Computed values

Formula  Space group  Case  Functional  Isotropic ¹¹B hyperfine coupling constant [MHz]  b(¹¹B) (A∥ = a + 2b) [MHz]  Boron-11 quadrupole coupling constant (QCC) [MHz]  Local spin population from Voronoi analysis [electrons]
BN  F-43m  Zn on B's site, charge +1, spin 1, about C3v symmetry, nucleus: B with 4 N at 1.54 to 1.57 Å, 1.54 Å from the atom with the most spin, mean of 6 alike  DD-PBE0 on HSE06 geometries  -6.73  0.85  0.29  0.000